Calculated properties

SevenNet-l3i5 (machine-learned potential) gives NaScCdH6 (P-6) a shear modulus (Hill average) of 19.39 GPa, a Young's modulus (Hill average) of 50.79 GPa, a Poisson's ratio (Hill average) of 0.310, a longitudinal speed of sound in a polycrystal of 4.681 km/s, a transverse speed of sound in a polycrystal of 2.457 km/s and an elastic Debye temperature of 371.1 K.
optB86b-vdW+SOC predicts that TiVCo2Sb2 (P-4m2) has a density of states within about 0.2 eV of the Fermi level of 0.764 states/eV per atom, a largest spin moment on one atom of 1.129 μB and a largest orbital moment on one atom, in size of 0.017 μB.
DFT-HSE06 gives wurtzite ZnO ([1-100]–[11-20] shear strain: +1.8%) a calculated band gap of 2.47 eV. Experiment gives unstrained ZnO (wurtzite, P63mc) a band gap of 3.37 eV (bulk).
r2SCAN+D3(BJ) gives V2Se (P4/nmm) a formation energy of -0.52 eV/atom.